DFT results

Crystal  Symmetry  Theory  Formation energy from the elements [eV per atom]
Pb4Te3Se  R3m  PET-OMat-S (machine-learned potential)  -0.44
tetragonal HfV4Si3  I4/mcm, #140  PET-OMAD-S (machine-learned potential)  -0.49